Computed values

1. ThSiO4 (space group I41/amd): DD-PBE0 calculated band gap Eg 7.89 eV
2. B4AsBi3 (space group I-42m): DFT-PBEsol C33 169.2 GPa, C44 91.71 GPa, maximum zone-centre vibrational frequency of the computational cell 610.6 cm^-1, polycrystalline Poisson's ratio ν (Hill average) 0.183, polycrystalline longitudinal elastic wave velocity vl 4.805 km/s, vt (polycrystal) 2.993 km/s
3. Cs2SiH6 (space group Fm-3m, #225): DFT-r2SCAN cell length a 8.523 angstrom, crystal density 3.218 g/cm3, mean nearest-neighbor separation 1.929 angstrom, mean separation ⟨d⟩ between cesium and its 12 closest neighbors 3.059 angstrom
4. BeHg3S4 (space group I-42m, #121): DFT-r2SCAN volume per atom 22.4 A^3/atom
5. Zr3PdZn2 (space group P4/mmm, #123): DFT-PBEsol cell length a 3.320 angstrom, lattice parameter c 9.746 angstrom, crystal density 7.896 g/cm3, mean nearest-neighbor separation 2.853 angstrom
6. TiMo7 (space group P4/mmm, #123), -1% (001) biaxial strain: HISS volume per atom 15.1 A^3/atom
7. Cs2PbS2O8 (space group R-3m, #166): DFT-r2SCAN mean high-frequency relative permittivity 2.897, static refractive index n(0) averaged over directions 1.702, birefringence Δn (ne − no) -0.068
8. Ba2CuO3 (space group Immm), -0.5% uniaxial strain along [001]: PET-MAD-S 1.6 (machine-learned potential) energy relative to the unstrained structure 0.142 meV/atom, uniaxial stress σ (positive in tension) -0.549 GPa
9. BVO4 (space group I-4, #82): LDA+U lowest q = 0 optical phonon frequency ν_opt (minus sign if imaginary) 123.4 cm^-1
10. Cu2InSnSb2 (space group R3m, #160): OFR2 (remark: doubtful: it relaxed to a cell whose proportions differ from the given one's by over 8%) density of states within about 0.2 eV of the Fermi energy 0.351 states/eV per atom
11. YPdP (space group F-43m, #216): DFT-HSE06 volume per atom 20.0 A^3/atom
12. NbTi2CN2 (space group Amm2, #38): SevenNet-0 (machine-learned potential) (remark: doubtful: the cell is unstable against strain in DFT) bulk modulus K 265 GPa